Calculated properties

Sr₄CoAu (P4/mmm) by r²SCAN -> net magnetic moment μ 0.27 μB/atom
SrNi₂Si (R3̄m) by DFT-LDA -> theoretical band gap E_g 0.00 eV
VZn₃ (P6₃/mmc) by PET-OMat-S (machine-learned potential) -> G_H 47.34 GPa, aggregate Young's modulus Y (VRH) 124.9 GPa, elastic stiffness constant C11 192.1 GPa, elastic stiffness constant C12 103.6 GPa, elastic stiffness constant C13 58.57 GPa, elastic stiffness constant C33 212.4 GPa
MgNi2Al (P4/mmm) by AM05 -> lowest ω_opt(Γ) (< 0 if imaginary) 174.6 cm-1
Ti₂CoSi (F4̄3m) by SevenNet-l3i5 (machine-learned potential) -> G_H 21.11 GPa, aggregate Young's modulus Y (VRH) 60.30 GPa, elastic stiffness constant C11 149.5 GPa, elastic stiffness constant C12 135.4 GPa, elastic stiffness constant C44 42.17 GPa, ν_H 0.428
Ca2NiPd (Fm-3m), on the lattice of Ca2PtPd by GGA-PBEsol (remark: doubtful) -> average Fermi velocity 4.187 10⁵ m/s, highest spin moment of any atom 0.000 μB
BiAsTe3 (P21/m) by optB86b-vdW -> orientationally averaged effective hole mass (harmonic average) 0.477 m_0
ordered Cd₀.₄Zn₀.₆S₀.₈Se₀.₂ (Imm2) by PET-OMat-S (machine-learned potential) -> bulk elastic modulus 59 GPa